Pb2K2Ge2O7 (P-3) by the Bethe-Salpeter equation for an X-ray absorption spectrum (on r2SCAN's bands) (remark: at one of O's 2 sites) → cross-section at the first peak of the O K edge by the Bethe-Salpeter equation 1.57 Mb
Sc4GeTe3 (Cmmm) by Eliashberg theory (on r2SCAN's linear response, with PBEsol's spin-orbit correction) → Sommerfeld coefficient γ in r2SCAN, with any correction for spin-orbit coupling 12.20 mJ/(mol K²), superconducting temperature by anisotropic Eliashberg theory in r2SCAN, with any correction for spin-orbit coupling 0.0 K, electron-phonon coupling λ 0.27, superconducting temperature by isotropic Eliashberg theory 0.0 K, product of λ and the phonons' mean square energy in r2SCAN, with any correction for spin-orbit coupling 106 meV², logarithmic mean energy of the phonons that couple in r2SCAN, with any correction for spin-orbit coupling 16.7 meV
BaPd2SnAs (barium palladium tin arsenide) (I4/mmm) by phonons alone in r2SCAN, at 300 K → mean free path of electrons at 300 K in r2SCAN 7.9 nm
Hf2CoAl8 intermetallic (P4/mmm) by r²SCAN → volume 16.1 Å³/atom
Ga4Se3S2 (C2/m) by anisotropic Eliashberg theory in r2SCAN → superconducting temperature by anisotropic Eliashberg theory in r2SCAN, with any correction for spin-orbit coupling 2.0 K
TlMgSbO4·6H2O (Pmn21) by an optimally tuned hybrid with spin-orbit coupling → theoretical band gap 6.44 eV
beta-CrPO4 by HSE06 → free path beyond which half of the heat is carried at 300 K by the Boltzmann equation in HSE06 70.3 nm, share of the heat-carrying phonons' scattering that is by four-phonon collisions at 300 K by the Boltzmann equation in HSE06 2.8 %
LaCuOS (P4/nmm), (103) surface by r2SCAN+rVV10 → surface energy 0.99 J/m2